Simulation summary

At the HSEsol level, MoSTe [R3m, no. 160] shows a calculated direct gap Eg,dir of 1.802 eV. According to PBEsol, beta-molybdenum disilicide [P6₂22, no. 180] (+2% biaxial strain parallel to (0001)) (remark: doubtful: the gap is so narrow that the bands may be crossed or inverted) has a calculated direct gap Eg,dir of 0.377 eV. According to SCAN, cubic barium titanate [Pm3̄m, no. 221] has a calculated direct gap Eg,dir of 2.253 eV. As measured, it has a band gap of 3.41 eV (thermal gap from high-temperature equilibrium conductivity (above 600 C), conductivity minimum vs PO2). According to HSE06, Sc2InN3 [P-3m1] has a calculated direct gap Eg,dir of 3.360 eV.